{"compound": "a-InGaZnO₄ (cooling rate 270 K/ps)", "system": "O atom (neighbours Ga at 1.92 Å (which has 4 O), Zn at 2.03 Å (4 O), Zn at 2.07 Å (3 O), In at 2.12 Å (5 O); 2.48 Å from the defect) at an O vacancy (charge 0; the missing O was bonded to 2 In and 1 Zn; nearest metals Zn at 1.7 Å, In at 1.9 Å, In at 2.4 Å, Zn at 2.9 Å and Zn at 3.1 Å)", "method": "r²SCAN ΔSCF", "remark": "not checked against measurements; a learned potential made the glass", "O 1s core-level shift (CLS) from the mean O binding energy in the pristine film [eV]": 0.55}
{"compound": "gas-phase dissociation GeMe2(CF3) → GeMe(CF3) + CH3", "method": "r²SCAN-D4//ωB97X-D3(BJ)", "remark": "not checked against measurements", "BDE(0 K) [eV]": 2.06}